DFT results

Crystal  System  Functional  Remark  Result
a free-standing (100) film of 6 cation layers cut from polar orthorhombic (Pca21) ZrO2  polar axis c, with 1 HCl taken up on each face per 26 Å² cell  HSE06 on r2SCAN+rVV10 geometries  not checked against measurements; sensitive to the arrangement of H; the k-mesh can miss a band edge  average ionization potential of the two surfaces 8.46 eV; electron affinity referenced to the mean vacuum level of the two surfaces 3.57 eV; calculated E_gap (counting any surface states) 4.89 eV
free-standing (001) slab of tetragonal (P42/nmc) Hf0.5Zr0.5O2 with 6 cation layers  Miller indices referred to a 3.6 × 3.6 × 5.2 Å cell, alternating Hf and Zr planes, 2 H2O adsorbed per 26 Å² cell on each surface  HSE06 on r2SCAN+rVV10 geometries  this method missed its lab check; it may have no barrier to the lower form; sensitive to the arrangement of H; only metastable; the k-mesh can miss a band edge  ionization energy from the bulk VBM averaged over both surfaces 7.29 eV
free-standing (110) slab of tetragonal (P42/nmc) HfO2 with 2 cation layers  indices for (a, b, c) = (3.6, 3.6, 5.2) Å, 2 H2O(ads) per 26 Å² on each side  HSE06 on r2SCAN+rVV10 geometries  not checked against measurements; sensitive to the arrangement of H; the k-mesh can miss a band edge  average ionization potential of the two surfaces 6.28 eV; electron affinity referenced to the mean vacuum level of the two surfaces 0.74 eV; calculated E_gap (counting any surface states) 5.53 eV